DFT results

With r²SCAN+D3(BJ), we obtain for C4H6N2Te2Ge (Pmmn) a cell volume per atom of 16.4 Å3/atom.

Calculations on RbReF$_6$ (Fm-3m) with DFT-PBEsol yield a density of 3.141 g/cc, an average nearest-neighbor distance of 2.012 Å, an a of 9.343 Å and an average of the 6 shortest interatomic distances from the Rb site of 2.767 Å.

Calculations on Nb$_5$Pb (Cmmm) with BEEF-vdW yield a near-Fermi-level density of states (DOS, window half-width ≈ 0.2 eV) of 0.874 states/eV per atom.

Calculations on Ni$_5$Ag$_2$Sn (I4/mmm) (with the lattice vectors of Ni$_5$Cu$_2$Sn) with optB88-vdW yield a theoretical VBM–CBM gap of 0.00 eV.